MACE-MPA-0 (machine-learned potential) predicts that LaY3PtCu3 in Pmm2 has a G_VRH of 20.62 GPa, a Young's modulus E in the Hill approximation of 55.64 GPa, a frequency of the highest optical mode at Γ in the computed cell of 154.3 1/cm, an Y₄PtCu₃–La₄PtCu₃ mixing energy (Pmm2 endmembers as reference) of 5.425 meV per atom, a VRH Poisson's ratio of 0.349 and an aggregate compressional wave velocity V_P of 3.524 km s⁻¹. MACE-MPA-0 (machine-learned potential) gives Nb₂Ru in Fmmm, #69 a G_VRH of 54.04 GPa, a Young's modulus E in the Hill approximation of 150.2 GPa, an elastic tensor component C11 of 287.5 GPa, an elastic tensor component C12 of 195.9 GPa, an elastic tensor component C13 of 175.3 GPa and an elastic tensor component C33 of 385.2 GPa. GGA-PBEsol predicts that AgInSeSO₈ in Cm, #8 has a G_VRH of 16.20 GPa, a Young's modulus E in the Hill approximation of 42.20 GPa, a frequency of the highest optical mode at Γ in the computed cell of 1201 1/cm, an AgInSe₂O₈–AgInS₂O₈ mixing energy (C2/m endmembers as reference) of 3.682 meV per atom, an aggregate compressional wave velocity V_P of 3.567 km s⁻¹ and a speed of sound (shear waves, polycrystal) of 1.899 km s⁻¹. MACE-MPA-0 (machine-learned potential) predicts that Ta₂Pd₁₈In₃Ga in I4/mmm, #139 has a G_VRH of 66.81 GPa, a Young's modulus E in the Hill approximation of 176.1 GPa, an elastic tensor component C11 of 265.1 GPa, an elastic tensor component C12 of 93.34 GPa, an elastic tensor component C13 of 128.6 GPa and an elastic tensor component C33 of 220.3 GPa. GGA-PBEsol predicts that Cd₃ZnO₄ in Cmmm, #65 has a G_VRH of 45.57 GPa, a Young's modulus E in the Hill approximation of 123.0 GPa, a VRH Poisson's ratio of 0.350, an aggregate compressional wave velocity V_P of 5.001 km s⁻¹, a speed of sound (shear waves, polycrystal) of 2.404 km s⁻¹ and a θ_D from elastic constants of 348.7 K. PET-OMat-S (machine-learned potential) predicts that Ta₃VFe₄P₄ in Pm, #6 has a G_VRH of 137.3 GPa, a Young's modulus E in the Hill approximation of 348.6 GPa, a frequency of the highest optical mode at Γ in the computed cell of 443.2 1/cm, a VFeP–TaFeP mixing energy (Pnma endmembers as reference) of 3.894 meV per atom, a VRH Poisson's ratio of 0.269 and an aggregate compressional wave velocity V_P of 6.434 km s⁻¹. MEAM (force field) gives Co₅Cu₂ in R-3m, #166 a G_VRH of 72.51 GPa, a Young's modulus E in the Hill approximation of 193.4 GPa, an elastic tensor component C11 of 309.6 GPa, an elastic tensor component C12 of 145.7 GPa, an elastic tensor component C13 of 135.5 GPa and an elastic tensor component C33 of 291.0 GPa. MACE-MPA-0 (machine-learned potential) predicts that Ti4Nb3MoFe4 in P2/m has a G_VRH of 44.47 GPa, a Young's modulus E in the Hill approximation of 122.2 GPa, a frequency of the highest optical mode at Γ in the computed cell of 302.8 1/cm, a VRH Poisson's ratio of 0.374, an aggregate compressional wave velocity V_P of 5.589 km s⁻¹ and a speed of sound (shear waves, polycrystal) of 2.504 km s⁻¹. PET-OMat-S (machine-learned potential) gives Ti₁₃Ni₂ in P-1, #2 a G_VRH of 32.44 GPa, a Young's modulus E in the Hill approximation of 88.63 GPa, a VRH Poisson's ratio of 0.366, an aggregate compressional wave velocity V_P of 5.519 km s⁻¹, a speed of sound (shear waves, polycrystal) of 2.538 km s⁻¹ and a θ_D from elastic constants of 336.1 K. PET-OMAD-S (machine-learned potential) predicts that In₄PAsBi₂ in Amm2, #38 has a G_VRH of 16.77 GPa, a Young's modulus E in the Hill approximation of 44.72 GPa, a frequency of the highest optical mode at Γ in the computed cell of 274.1 1/cm, a VRH Poisson's ratio of 0.333, an aggregate compressional wave velocity V_P of 3.238 km s⁻¹ and a speed of sound (shear waves, polycrystal) of 1.621 km s⁻¹. PET-OMat-S+D3(BJ) (machine-learned potential) gives Sb₄TeSe₅ in Cm, #8 a G_VRH of 16.01 GPa, a Young's modulus E in the Hill approximation of 41.05 GPa, a frequency of the highest optical mode at Γ in the computed cell of 199.7 1/cm, a Sb₂Te₃–Sb₂Se₃ mixing energy (R-3m endmembers as reference) of -3.275 meV per atom and a VRH Poisson's ratio of 0.282. MACE-MPA-0 (machine-learned potential) gives Mg2ZnCdS3Se in Amm2 a G_VRH of 19.59 GPa, a Young's modulus E in the Hill approximation of 52.29 GPa, a frequency of the highest optical mode at Γ in the computed cell of 303.6 1/cm, a Mg₂Cd₂S₃Se–Mg₂Zn₂S₃Se mixing energy (Amm2 endmembers as reference) of 22.23 meV per atom, a VRH Poisson's ratio of 0.335 and an aggregate compressional wave velocity V_P of 4.769 km s⁻¹. MACE-MPA-0 (machine-learned potential) gives MgPb₃S₃Se in Cm, #8 a G_VRH of 23.35 GPa, a Young's modulus E in the Hill approximation of 59.57 GPa, a VRH Poisson's ratio of 0.276, an aggregate compressional wave velocity V_P of 3.377 km s⁻¹, a speed of sound (shear waves, polycrystal) of 1.879 km s⁻¹ and a θ_D from elastic constants of 210.9 K. PET-MAD-S 1.6 (machine-learned potential) gives Li₂TeF₆ in P-31m, #162 a G_VRH of 34.91 GPa, a Young's modulus E in the Hill approximation of 87.37 GPa, an elastic tensor component C11 of 96.18 GPa, an elastic tensor component C12 of 32.91 GPa, an elastic tensor component C13 of 42.72 GPa and an elastic tensor component C33 of 98.90 GPa. PET-OMAD-S+D3(BJ) (machine-learned potential) predicts that ZnPSeS₂ in C2/m, #12 has a G_VRH of 27.83 GPa, a Young's modulus E in the Hill approximation of 68.54 GPa and a VRH Poisson's ratio of 0.231. GGA-PBEsol gives Ga₂AlAsTe₂S in Cm, #8 a G_VRH of 23.69 GPa, a Young's modulus E in the Hill approximation of 58.42 GPa, a frequency of the highest optical mode at Γ in the computed cell of 473.6 1/cm, a Ga₂AlAsTe₃–Ga₂AlAsS₃ mixing energy (Cm endmembers as reference) of -11.76 meV per atom, a VRH Poisson's ratio of 0.233 and an aggregate compressional wave velocity V_P of 3.791 km s⁻¹.